| compound | method | remark | log10 of the rate constant of the forward reaction in s⁻¹ at 200 °C | log10 of the rate constant of the forward reaction in s⁻¹ at 300 °C | log10 of the rate constant of the forward reaction in s⁻¹ at 400 °C | log10(k_rev/s⁻¹) at 300 °C, per site at unit coverages |
|---|---|---|---|---|---|---|
| fragmentation of adsorbed SiClCH2CHCH2 into CH2CHCH2 and SiCl adspecies on Si-terminated CoSi2(111) | harmonic transition-state theory on rev-vdW-DF2 | this method missed its lab check on barriers | 1.9 | 4.1 | 5.6 | 4.5 |